[transition-state theory on HSE06-D3(BJ)//r²SCAN+rVV10] low-cristobalite SiO2(101) carrying 4.9 single (Q³) SiOH groups per 100 Å², reaction O-Si(OEt)3* + N2H4 → O-Si(OEt)2(NHNH2)* + EtOH (co-reactant's ligand exchange; following O-H* + Si(OEt)4 → O-Si(OEt)3* + EtOH; the grafted Si is bonded to one O of the surface), 1.63 nm² supercell (remark: r2SCAN+rVV10 missed its lab check on barriers; a higher saddle may lie on the way): base-10 log of the elementary-step rate constant, in s⁻¹, from the adsorbed initial state at 300 °C = -0.4, base-10 log of the elementary-step rate constant, in s⁻¹, from the adsorbed initial state at 400 °C = 1.3
[r²SCAN+rVV10//rev-vdW-DF2] adsorbed Ru(CH3C(O)CHC(CH2)O) on RuAl(110) with mixed Al/Ru termination (remark: the same calculation in rev-vdW-DF2 missed its lab check; the slab's lower magnetic state isn't used): formation energy (reference phases: Ru(s), CH4(g), H2O(g), H2(g)) = 5.58 eV
[r2SCAN] a-InZnO (In:Zn = 1:3), Zn atom (bonded to 4 O; 3.83 Å from the defect) at an O vacancy holding one H (charge -1; as H on metal; the missing O was bonded to 3 In and 1 Zn; nearest metals Zn at 1.8 Å, In at 1.9 Å, Zn at 2.0 Å, In at 2.8 Å and In at 3.7 Å) (remark: not checked against measurements; a learned potential made the glass; it may ionize in a larger cell; metals trap two of the electrons, and in HSE06 such forms are almost never as stable as charge +1; includes a lasting rearrangement of the glass; without the cell's charged background, about 0.2 eV higher per unit of positive charge; with the core hole its sign may differ): initial-state Zn 1s core-level shift (CLS) from the mean Zn binding energy in the defect-free film = -0.28 eV, initial-state Zn 1s core-level shift (CLS) from the same atom's binding energy in the pristine structure = 0.04 eV
[HSE06 on r²SCAN geometries] AlP (F-43m, no. 216), Mg_Al at the Al core of the 30° Shockley partial dislocation, Burgers vector 1/6⟨112⟩, line along ⟨110⟩, glide plane (111), core structure: glide set, with its core atoms paired along the line, one defect per 15.5 Å of line (remark: not checked against measurements): lowest-formation-energy charge state in the dislocation core, EF − EV = 55% of Eg = 1 e, most stable charge state in the bulk with the Fermi level 55% of the way up the gap = -1 e, charge transition level ε(0/-1) in the bulk, relative to the VBM = 0.15 eV
[PBEsol at r²SCAN's lattice] wurtzite GaN (P63mc), Li on Ga's site next to Sc on Ga's site, charge -2, Cs symmetry, local vibrational mode: the highest of 9, mostly of atoms other than the defect's Li (remark: may lie within the host's longitudinal optical band): harmonic frequency = 739 1/cm
[a mean-field microkinetic model on RPBE//rev-vdW-DF2 (worse than guessing on published processes)] thermal ALD of TiSi2 on Si-terminated C49-TiSi2(021) (axes a < c < b) from TiF4, then SiH3CH3, doses: 10 Pa for 2 s then 100 Pa for 10 s, with 5 s purges (remark: this model missed its lab check; some by-products' volatility is assumed; saturation is unsure, as dense layers rebuild the surface; no growth of TiSi2; that may be false, as this functional puts deposition too far uphill): net Si gain per ALD cycle at a substrate temperature of 100 °C = 0.00 atoms/nm², net Ti gain per ALD cycle at a substrate temperature of 100 °C = 0.00 atoms/nm², net Si gain per ALD cycle at a substrate temperature of 200 °C = 0.00 atoms/nm², net Ti gain per ALD cycle at a substrate temperature of 200 °C = 0.00 atoms/nm², net Si gain per ALD cycle at a substrate temperature of 300 °C = 0.0051 atoms/nm², net Ti gain per ALD cycle at a substrate temperature of 300 °C = 0.00 atoms/nm²
[r2SCAN] amorphous oxide with a metal composition of In:Ga:Zn = 1:4:1, O atom (bonded to 3 Ga; 2.70 Å from the defect) at interstitial H (charge -1; as a hydroxyl; nearest metals Ga at 2.5 Å, Ga at 2.5 Å, Ga at 2.7 Å, Ga at 2.9 Å and Zn at 2.9 Å) (remark: such values missed their lab check; a learned potential made the glass; metals trap two of the electrons, and in HSE06 such forms are almost never as stable as charge +1; includes a lasting rearrangement of the glass): C_Q (e²qQ/h) of ¹⁷O = 4.14 MHz, EFG asymmetry parameter η = 0.53
[r2SCAN] amorphous oxide with a metal composition of In:Ga:Zn = 10:1:1, In atom (bonded to 4 O; to 5 O without the defect; 2.46 Å from the defect) at an O vacancy (charge 0; the missing O was bonded to 2 In, 1 Ga and 1 Zn; nearest metals In at 1.4 Å, Ga at 1.7 Å, In at 2.5 Å, Zn at 2.6 Å and In at 3.5 Å) (remark: such values missed their lab check, which had only other elements; a learned potential made the glass): ¹¹⁵In NMR quadrupolar coupling parameter C_Q = -197 MHz, EFG asymmetry parameter η = 0.48
[HSE06] corundum (Al2O3), Re(Al), charge +1, spin 3/2, about C3 symmetry, nucleus: Al with 6 O at 1.82 to 2.01 Å, 2.87 Å from the atom with the most spin, mean of 3 alike (remark: the isotropic part lacks core polarization): principal ²⁷Al hyperfine coupling of smallest magnitude = 4.49 MHz, intermediate-magnitude principal value of the ²⁷Al hyperfine tensor = 4.61 MHz, largest-magnitude principal component of A(²⁷Al) = 6.89 MHz
[PBEsol] Ir (Fm-3m, no. 225), foreign Sn atom on the (111) crystal face, vicinal (332) face without reconstruction, 12.5 Å terraces separated by close-packed B ledges (triangular microfacets), one Sn solute per 8.1 Å of ledge, replacing an outermost-layer Ir atom at the centre of the terrace: height relative to the unrelaxed terrace = 0.44 angstrom, shortest Sn-Ir interatomic distance = 2.80 angstrom
[RPBE + harmonic transition-state theory on rescaled rev-vdW-DF2 geometries and vibrations] hydrogen in-diffusion at Mo(111), most weakly bound H of a 15.5 atoms/nm² adlayer (8 per cell), others left on the surface, from its most stable surface site to the most stable site up to 2.15 Å deep, no tunneling (remark: not checked against measurements; a lower route may have been missed; rough, as the saddle is mainly a motion of other atoms): decadic logarithm of the 200 °C rate coefficient in s⁻¹ = 3.2, decadic logarithm of the 300 °C rate coefficient in s⁻¹ = 4.9, decadic logarithm of the 400 °C rate coefficient in s⁻¹ = 6.1
[r2SCAN] amorphous In-Ga oxide (In:Ga = 2:1), O atom (neighbours In at 2.12 Å (which has 6 O), In at 2.15 Å (3 O), In at 2.19 Å (6 O); 3.67 Å from the defect) at an O vacancy (charge 0; the missing O was bonded to 4 In; nearest metals In at 1.8 Å, In at 2.1 Å, In at 2.3 Å, In at 2.7 Å and Ga at 3.7 Å) (remark: such values missed their lab check; a learned potential made the glass; the sign means little, as η is near 1): C_Q (e²qQ/h) of ¹⁷O = -3.21 MHz, EFG asymmetry parameter η = 0.99
[PBEsol on r²SCAN geometries] IrAl (Pm-3m), Hf migration by the vacancy mechanism, starting from Hf on Ir's site and a vacancy of Ir, whose lowest pair has Hf moved to Al's site (remark: not checked against measurements; may not be converged with the cell's size; the host rearranges differently round the pair and the lone vacancy): Eb(solute–vacancy), with Eb > 0 for attraction = 0.44 eV
[HISS] interstitial O near the interface of amorphous La2O3 on amorphous SiO2, 5.3 Å into the amorphous La2O3 from interface 1, bonded to 3 La + 1 O at charge +2, bonded to 4 La at charge -2, Fermi level at the VBM of amorphous La2O3, against O2 molecules (remark: one site in one model; includes a wider rearrangement of the stack; the defect moves or rebonds away from this site; not checked against measurements): defect formation energy in charge state -2 = 3.79 eV
[G0W0@ωB97X-D3(BJ)//ωB97X-D3(BJ)] gaseous SnCl3(NSi2H6), name: trichloro(disilylamido)tin (remark: not checked against measurements): ionization energy of occupied level 14, counted from the highest, degenerate levels grouped = 25.6 eV, ionization energy of occupied level 15, counted from the highest, degenerate levels grouped = 26.4 eV
[r2SCAN] In2O3 in the amorphous state, O atom (bonded to 4 In at 2.11 to 2.25 Å), quenched, defect-free, sample ID 6 (remark: such values missed their lab check; a learned potential made the glass): C_Q (e²qQ/h) of ¹⁷O = 2.15 MHz, EFG asymmetry parameter η = 0.17